Task: estimate the HISS result for O vacancy with 2 added Cl atoms near the amorphous SiO2/amorphous InGaZnO4 interface (0.8 Å into the amorphous InGaZnO4 from interface 1) (remark: one site in one model; a lower structure may be missing; includes a wider rearrangement of the stack; its depth differs with its charge; not checked against measurements).
Answer: binding energy (positive if bound) relative to 2 free Cl atoms (charge +2 before and after) 1.45 eV and binding energy (positive if bound) relative to 2 free Cl atoms (Fermi level at the VBM of amorphous InGaZnO4) 1.45 eV